{"compound": "clean Mo(110)", "system": "band of the C-H stretch of CH3 bonded to C (the lower in wavenumber of 2 such; 2 modes per cell) at the reacting site after the step SiH3(NiPr2) → SiH3* + NiPr2*, 1.1 nm² surface cell", "method": "rev-vdW-DF2", "remark": "the product may have lower forms", "avg. bond length (stretching bonds) [Å]": 1.110}
{"compound": "initially adsorbate-free Cu(111) slab with N added at an areal density of 13.7 nm⁻²", "system": "recoil ejection of N from the surface, single trajectory, topmost N bonded to 4 Cu atoms of the slab and given 6.271 eV of kinetic energy along the outward normal, 0.66 nm² supercell, T = 0 K", "method": "r²SCAN molecular dynamics", "remark": "may be off, as the trajectory didn't conserve energy well", "upward displacement of the N atom at 93.74 fs [Å]": 3.52}
{"compound": "Zn2SnO4 (P4122) with Ge/(Ge+Zn) = 3.12% (7.7×10²⁰ cm⁻³)", "system": "neutral impurity under periodic boundary conditions, site surrounded by 6 O, site-symmetry group 2, cell held at the undoped r2SCAN lattice, without spin-orbit coupling", "method": "r2SCAN", "remark": "the same calculation in HSE06 missed its lab check; another form is close in energy, and other methods may prefer it", "Burstein–Moss shift of the undoped host at the same electron concentration in the rigid-band approximation [eV]": 1.375, "m*_opt (undoped host, rigid bands, same electron concentration) [m₀]": 0.471, "unscreened plasma energy of the undoped host in the rigid-band approximation at the same electron concentration [eV]": 2.13}
{"compound": "diffusion of the pair of substitutional Cl and a vacancy on N sites along the (10-12) twin boundary in WC-type TaN", "method": "r2SCAN", "remark": "not checked against measurements", "migration energy along [1-210] [eV]": 3.32, "migration energy along [10-1-1] [eV]": 5.14}
{"compound": "MgO", "system": "mercury at the magnesium position, charge +1, spin 1/2, about D4h symmetry, nucleus: Mg with 6 O at 2.05 to 2.10 Å, 4.26 Å from the atom with the most spin, mean of 4 alike", "method": "HSE06", "²⁵Mg quadrupolar coupling constant C_Q [MHz]": 0.88, "spin-up minus spin-down electron count in the atom's Voronoi cell [electrons]": 0.006, "p-projected spin magnetization within the atom's PAW sphere [electrons]": 0.002, "N_d↑ − N_d↓ in the atom's PAW sphere [electrons]": 0.001}
{"compound": "GaN", "system": "pair made of magnesium at the gallium position and the gallium vacancy, total magnetic moment 2 μB for q = -2 and 1 μB for q = -3", "method": "HISS", "remark": "the pair isn't bound at some charges; such values missed their lab check", "reorganization energy in charge state -2, from the optimized geometry of charge state -3 [eV]": 0.71, "Huang–Rhys factor S for relaxation in charge state -2 from the geometry of charge state -3": 16, "effective mode energy in charge state -2, one-dimensional -2/-3 configuration coordinate [meV]": 38, "reorganization energy in charge state -3, from the optimized geometry of charge state -2 [eV]": 0.75, "Huang–Rhys factor S for relaxation in charge state -3 from the geometry of charge state -2": 16, "effective mode energy in charge state -3, one-dimensional -2/-3 configuration coordinate [meV]": 41}
{"compound": "nitrided SiO2 film on the polar 4H-SiC surfaces", "system": "N atom (bonded to 1 H at 1.03 Å and 3 Si at 1.86 to 1.96 Å; bonded to the added H; 1.2 Å into the amorphous SiO2 from the interface at the Si face (0001) of 4H-SiC) at interstitial H (charge +1; 1.4 Å into the amorphous SiO2 from the interface at the Si face (0001) of 4H-SiC) in a stack", "method": "HSE06 ΔSCF", "remark": "atoms' shifts narrowly missed their lab check; one small model of the interface", "XPS binding-energy shift of N 1s from the same atom's defect-free value [eV]": 2.66}
{"compound": "the aqueous cleavage of the Si-Si bond of SiH(SiH3)F-SiH3 (a cluster model of silicon) by OH⁻ with N(CH3)4⁺", "system": "3 further explicit waters, etchant at 1 mol/L, its parts already together, associative path", "method": "r²SCAN-D4/SMD//B3LYP-D4", "remark": "this method missed its lab check; the change with temperature is unreliable", "base-10 logarithm of the per-bond Eyring rate in s⁻¹ at 80 °C and a pre-associated etchant concentration of 1 mol L⁻¹": 7.1}
{"compound": "monoclinic HfO2", "space_group": "P21/c", "system": "Nb on Hf's site next to Sr on Hf's site, charge 0, spin 1/2, about C1 symmetry, nucleus: Nb with 7 O at 1.83 to 2.27 Å, part of the defect, 3.87 Å from the atom with the most spin", "method": "PBEsol on HSE06 geometries", "remark": "transition-metal guests' couplings missed their lab check; this charge is never the stable one", "⁹³Nb Fermi contact hyperfine coupling a_iso [MHz]": -0.38, "anisotropic hyperfine constant b of ⁹³Nb (A∥ = a + 2b) [MHz]": 0.20}
{"compound": "gas-phase loss of THF from MoCl5(thf)", "system": "thf: tetrahydrofuran", "method": "B2GP-PLYP-D3(BJ)//ωB97X-D3(BJ)", "remark": "not checked against measurements", "BDE at 0 K [eV]": 0.98}
{"compound": "CH3CH2CH3/D0_23-ZrAl3(110) (Al-terminated)", "method": "r²SCAN+rVV10//rev-vdW-DF2", "remark": "the same calculation in rev-vdW-DF2 missed its lab check on binding energies", "G_ads (harmonic), 10 Pa, 200 °C [eV]": 0.78, "G_ads (harmonic), 10 Pa, 300 °C [eV]": 0.99, "G_ads (harmonic), 10 Pa, 400 °C [eV]": 1.20}
{"compound": "ordered Hf0.5Zr0.5O2", "space_group": "Pc", "system": "pair made of lanthanum at the hafnium position and interstitial hydrogen, polar orthorhombic phase, Hf and Zr in alternate (001) planes, charge 0, atom: Zr with 7 O at 2.03 to 2.32 Å, 3.8 Å from the defect", "method": "r2SCAN", "ground-state Bader charge of Zr [e]": 2.65, "Δq_Bader(Zr) relative to the pristine bulk [e]": -0.02}
{"compound": "amorphous oxide of In and Zn in the atomic ratio 5:1", "system": "In atom (bonded to 5 O; 3.53 Å from the defect) at interstitial H (charge -1; as H on metal; nearest metals In at 1.8 Å, In at 1.9 Å, Zn at 2.2 Å, Zn at 3.5 Å and In at 3.5 Å)", "method": "LAK on r²SCAN geometries", "remark": "such values missed their lab check, which had only other elements; a learned potential made the glass; usually not the lowest form at this charge; the sign means little, as η is near 1", "C_Q(¹¹⁵In) [MHz]": -119}
{"compound": "clean Ru(0001)", "system": "band of the skeletal bend at C bonded to O, two Ru and W (mixed with the skeletal bend at C bonded to O and W; skeletal bend at W bonded to five C and four Ru; the highest in wavenumber of 3 such; one mode per cell) at the reacting site after the step W(CO)6 → W(CO)5* + CO*, 1.0 nm² surface cell", "method": "PBEsol", "remark": "such values missed their lab check in r2SCAN+rVV10; the product may have lower forms", "ν̃_harm [cm⁻¹]": 517}
{"compound": "hydroxylated α-Al2O3 (0001) facet with bridge-bonded OH at a surface concentration of 15.3/nm²", "system": "C atom (in C10H14IrO4; bonded to O and 2 C; C-O 1.25 Å, C-C 1.42 to 1.52 Å; one of 2 alike) of the adsorbed product of the step O-H* + Ir(acac)3 → O-Ir(acac)2* + Hacac, adsorption density 0.73 nm⁻²", "method": "HSE06 ΔSCF on r²SCAN+rVV10 geometries", "remark": "not checked against measurements; the product may have lower forms", "core-level C 1s binding-energy shift (relative to C bonded to O and 2 C in gaseous Ir(acac)3) [eV]": -1.35}
{"compound": "Pd2Al3", "space_group": "P-3m1", "system": "D513 structure, in shear on (0001) along [-12-10], other stresses relaxed", "method": "PBEsol", "remark": "the indices depend on the axes' setting, which may be turned 180° about c from the usual one", "shear stress (true) at 18.4% applied shear strain [GPa]": 9.27, "shear stress (true) at 19.2% applied shear strain [GPa]": 7.36, "shear stress (true) at 21% applied shear strain [GPa]": 1.21}
{"compound": "(V_O + H) complex near the interface of a HfO2/SiO2 stack on a Si(001) substrate (model 2)", "system": "depth 0.8 Å into a-SiO2 above interface 1, the upper Si(001) face", "method": "r2SCAN", "remark": "one site in one model; the passivant doesn't stay bonded at the defect; includes a wider rearrangement of the stack; not checked against measurements", "E_bind of H (isolated-atom reference, positive = stable against loss of the atom), same charge 0 with and without the atom [eV]": 1.07}
{"compound": "oxidation by H2O2 in water of the Si-C bond of Si(OH)2F-CH2SiH3, a molecular model of SiC or SiCO", "system": "explicit solvation by 3 extra waters, 1 molar etchant, oxidation in more than one elementary step", "method": "LC-ωPBE-D3(BJ)/SMD//B3LYP-D4", "remark": "this method missed its lab check; the change with temperature is unreliable", "base-10 logarithm of the per-bond Eyring rate in s⁻¹ at 80 °C and an etchant concentration of 1 mol L⁻¹": -13.6}
{"compound": "wet-etch step in which aqueous HF2⁻ breaks the Sn-O bond of the SnO2 cluster model Sn(OH)3-OSn(OH)3", "system": "6 additional explicit water molecules, 1 M etchant, pathway in which the metal first binds the incoming group", "method": "PBE0-D3(BJ)/SMD//B3LYP-D4", "remark": "this method missed its lab check; the change with temperature is unreliable; the metal has fewer neighbors than in many solids, so may react far more easily than its film; the metal may hold too few waters; ωB97M-V's barriers on metals are below measured ones; forms with a further bridge, which can be much lower, were left out", "base-10 logarithm of the per-bond Eyring rate in s⁻¹ at 80 °C and an etchant concentration of 1 mol L⁻¹": 4.7}
{"compound": "TaB2", "space_group": "P6/mmm", "system": "Li on Ta's site", "method": "optB86b-vdW on r²SCAN geometries", "remark": "not checked against measurements", "defect formation energy of dissolved Li, chemical potentials fixed by bulk Li and bulk Ta [eV]": -0.59}
{"compound": "monoclinic HfO2(010) film with Mo(110) top and bottom electrodes and 5.6 × 10¹⁴ cm⁻² of extra oxygen", "system": "Mo atom (bonded to 1 H at 1.84 Å and 10 Mo at 2.63 to 3.17 Å; bonded to the added H; 2.0 Å into the electrode from the electrode's outer plane) at interstitial H (3.3 Å into the electrode from the electrode's outer plane) in a stack", "method": "LAK ΔSCF on r²SCAN geometries", "remark": "atoms' shifts narrowly missed their lab check; one small model of the interface", "XPS binding-energy shift of Mo 3d from the same atom's defect-free value [eV]": 0.01}
{"compound": "amorphous oxide of Ga and Zn in the atomic ratio 5:1", "system": "Ga atom (bonded to 5 O; to 4 O without the defect; 2.45 Å from the defect) at interstitial H (charge -1; as a hydroxyl; nearest metals Ga at 2.4 Å, Ga at 2.5 Å, Ga at 2.5 Å, Ga at 2.7 Å and Ga at 2.9 Å)", "method": "LAK on r²SCAN geometries", "remark": "such values missed their lab check; a learned potential made the glass; metals trap two of the electrons; includes a lasting rearrangement of the glass", "nuclear quadrupole coupling constant C_Q of ⁷¹Ga [MHz]": 13.5}
{"compound": "Si–Si bond scission by OH⁻ in water for the silicon model cluster Si(SiH3)F2–SiH3", "system": "plus 6 explicit H2O, etchant conc. 1 M, proceeding associatively", "method": "LC-ωPBE-D3(BJ)/SMD//B3LYP-D4", "remark": "this method missed its lab check; the vibrations don't confirm a saddle", "ΔG(separated reactants → TS2) for Si–Si bond cleavage at 25 °C [kJ/mol]": 0.1}
{"compound": "intermediate of the gas-phase protolysis Pt(CH3)3Cp + HBr → Pt(CH3)2CpBr + CH4", "system": "singlet spin state, no reacting bonds other than Pt–C (old) and H–C (new)", "method": "r²SCAN-D4//ωB97X-D3(BJ)", "remark": "not checked against measurements", "enthalpy relative to the separated reactants at 298 K [kJ/mol]": 92.8}